RPBE ΔSCF on r2SCAN+rVV10 geometries gives a surface Rh atom (bonded to 9 Rh, and to Cl of the adsorbate; level with the adsorbate-free surface's top heavy atom; one of 4 alike) beside the adsorbed product of the step TaCl5 → TaCl4* + Cl* on Rh(111) (clean surface) (adsorption density 1.01 nm⁻²) (remark: its lab check passed, but had no case like this; the product may have lower forms) a Rh 3d5/2 core-level binding energy relative to EF (calibrated against one experimental peak) of 306.88 eV and a Rh 3d5/2 relative binding energy (substrate line set to zero) of -0.34 eV.